Simulation summary

Fr₂ThI₆ in No. 164, (101̄0) face, 14.5 Å film; GGA-PBEsol; ionization energy: 5.5 eV
Sr₃Pt₇Zn₂ in No. 12, neutral zinc self-interstitial (Znᵢ), 48-atom cell, from the pure elements; GGA-PBEsol; formation energy: 2.4 eV
RbRuF6 in R-3m; SOGGA; magnetic moment: 0.4 μB per atom
Ir₂Rh in No. 164, (0001) face, 19.8 Å film; r²SCAN+SOC; density of states within about 0.2 eV of the Fermi level: 1.106 states/eV per atom
Zr₆C₂N in No. 162, hafnium-for-zirconium substitution (HfZr), 1 in 18; r²SCAN (remark: doubtful: the cells may differ in a second way, such as a distortion that only some of them made, so their differences needn't come from the stated change); density of states within about 0.4 eV of the Fermi level: 0.711 states/eV per atom
BaLa8Ir4 in C2/m; MACE-MPA-0 (machine-learned potential); volume: 36 Å³ per atom
CuInGa4O8 in F-43m, neutral O vacancy (next to 3 Ga and 1 In), 28-atom cell; GGA-PBEsol; density of states within about 0.4 eV of the Fermi level: 0.418 states/eV per atom; net spin moment of the cell: 0.000 μB; largest spin moment on one atom: 0.000 μB
ZrSSe in P2/m, sheet, 3 layers; r²SCAN+rVV10; hole mass (harmonic mean over directions): 0.216 m_e
Ga₂S₃ in No. 109, germanium-for-gallium substitution (GeGa), 1 in 16; HSE; substitution energy: 2.3 eV
BaAgGa₃ in No. 107, neutral missing barium atom (VBa), 25-atom cell; r²SCAN+D4+SOC; density of states within about 0.4 eV of the Fermi level: 0.416 states/eV per atom
AlB₂P₃ in No. 186, gallium-for-boron substitution (GaB) (site 2 of 2), 1 in 16; r²SCAN; calculated widest gap near the Fermi level: 0.475 eV; calculated gap between filled and empty levels: 0.475 eV
AuAl in No. 187, tin-for-aluminum substitution (SnAl), 1 in 12; r²SCAN+SOC (remark: doubtful); substitution energy: 1.0 eV